Simulation summary

[DFT (PBEsol)] intermetallic Ba₂Mg₄Cu₁₁ [P-3m1, No. 164]: crystallographic density D_x = 5.26 g/cm^3, D(E_F) = 0.58 per eV per atom
[PBEsol with the coupling to phonons] Zr4Nb5WAl2 [Amm2]: Sommerfeld coefficient = 98.97 mJ/(mol K²)